1. Mn-Al compound Mn5Al (P4/mmm, #123): r2SCAN shear elastic modulus 58 GPa, E 135 GPa
2. monoclinic Na3YCl6 (P21/c): r²SCAN+rVV10 shear elastic modulus 12 GPa, E 31 GPa